DFT results

r2SCAN run on TiRu4Al3 (I4/mmm), face: (1 1 4) (remark: on (114)) finished: U_PZC from r2SCAN = -0.29 V, r²SCAN electrical double-layer capacitance = 21.5 μF/cm²
r2SCAN run on Chevrel-phase Mo3Se4 (remark: on (10−11)) finished: U_PZC from r2SCAN = 0.41 V, r²SCAN electrical double-layer capacitance = 13.6 μF/cm²
r2SCAN run on InSn2Bi (Pmmn), face: (1 0 2) (remark: on (102)) finished: U_PZC from r2SCAN = -0.66 V, r²SCAN electrical double-layer capacitance = 15.3 μF/cm²
r2SCAN run on CdSn2As2 (R-3m), face: (0 0 1) (remark: on (0001)) finished: U_PZC from r2SCAN = -0.32 V, r²SCAN electrical double-layer capacitance = 14.9 μF/cm²